First-principles data

According to r2SCAN+U+rVV10, MnRhO2(SeO3) (P-1, no. 2) has a volume of 11.9 A^3/atom.
At the DFT (r2SCAN) level, Y2Co3Ru (R-3m, no. 166) shows a volume of 16.2 A^3/atom.
According to DFT (r2SCAN), VCr2Cu (Cmme) has a volume of 12.7 A^3/atom.
At the DFT (r2SCAN) level, NiGa3O3 (P1, no. 1) shows a volume of 10.9 A^3/atom.